[DFT (r2SCAN)] Pt9Cu3B5 (P-62m), (11-20) surface: γ_surf = 1.78 J m-2
[DFT (r2SCAN)] MgZn4Se5(10-10) (P3m1, trigonal): γ_surf = 0.40 J m-2
[DFT (r2SCAN)] perovskite terbium manganite(121): γ_surf = 1.31 J m-2
[r2SCAN+rVV10] Ba3Si2As4(24-1) (C2/c, monoclinic): γ_surf = 0.56 J m-2
[DFT (r2SCAN)] pseudocubic Si3P4 (P-43m), (110) surface: γ_surf = 0.99 J m-2
[DFT (r2SCAN)] VNi(111) (I41/amd, tetragonal): γ_surf = 2.62 J m-2
[r2SCAN+rVV10] Cu2GaTe3(11-2) (Cc, monoclinic): γ_surf = 0.62 J m-2
[r2SCAN+rVV10] Na2HgSiTe4(301) (I-4, tetragonal) (remark: perhaps lowered by a distortion): γ_surf = 0.27 J m-2
[r2SCAN+rVV10] C2HN7O6(110) (P21/c, monoclinic): γ_surf = 0.21 J m-2
[DFT (r2SCAN)] CuSbS3(0001) (R-3, rhombohedral): γ_surf = 0.05 J m-2
[DFT (r2SCAN)] Al3SiCN3 (P3m1), (11-20) surface: γ_surf = 2.58 J m-2
[r2SCAN+rVV10] C6H6O8N4F4(110) (P21/c, monoclinic): γ_surf = 0.20 J m-2
[DFT (r2SCAN)] AgAuO2(11-1) (P21/c, monoclinic): γ_surf = 1.02 J m-2
[DFT (r2SCAN)] Hf4NiGe4(20-1) (C2/m, monoclinic), no spin: γ_surf = 1.50 J m-2
[DFT (PBEsol)] TmCoGe(101) (Pnma, orthorhombic), no spin: γ_surf = 1.34 J m-2
[DFT (r2SCAN)] Cu2Au3(001) (I4/mmm, tetragonal): γ_surf = 0.87 J m-2; vs measured: Cu0.4Au0.6 (alloy): mean surface energy 0.91 J/m² (1123 K)
[r2SCAN+rVV10] Sb4(AsO4)(PO4)3(021) (Cm, monoclinic): γ_surf = 0.63 J m-2
[r2SCAN+rVV10] TiTa2C(130) (Cmmm, orthorhombic): γ_surf = 2.71 J m-2
[DFT (r2SCAN)] YBi3O6 (R-3), (10-11) surface: γ_surf = 0.45 J m-2
[DFT (r2SCAN)] NbNiAs (Pnma), (111) surface, no spin: γ_surf = 1.66 J m-2
[DFT (r2SCAN)] La8Sc7CrO24(11-1) (P-1, triclinic): γ_surf = 1.35 J m-2
[r2SCAN+rVV10] wurtzite gallium arsenide(11-20): γ_surf = 0.76 J m-2; vs measured: GaAs (F-43m): surface energy 0.76 J/m² ((110) face, fracture surface energy)
[r2SCAN+rVV10] MgZn2-type YTc2(10-12): γ_surf = 2.26 J m-2
[DFT (r2SCAN)] BaTa6O16(010) (Amm2, orthorhombic): γ_surf = 1.46 J m-2
[r2SCAN+rVV10] HfIn(110) (P4/mmm, tetragonal): γ_surf = 1.61 J m-2
[DFT (r2SCAN)] TaNb6In(201) (Pm-3, cubic): γ_surf = 2.37 J m-2
[DFT (r2SCAN)] ThMn4Al8 (I4/mmm), (111) surface: γ_surf = 1.53 J m-2
[DFT (r2SCAN)] Ta4NiAl(112) (P4/mcc, tetragonal), no spin: γ_surf = 2.71 J m-2
[DFT (r2SCAN)] KBaBiWO6(210) (F-43m, cubic): γ_surf = 0.60 J m-2
[r2SCAN+rVV10] CuGa5Se8(100) (C2, monoclinic): γ_surf = 0.60 J m-2
[r2SCAN+rVV10] MgHg3Te4(110) (P-43m, cubic): γ_surf = 0.31 J m-2
[DFT (r2SCAN)] YZr3O (Pm-3m), (221) surface: γ_surf = 1.41 J m-2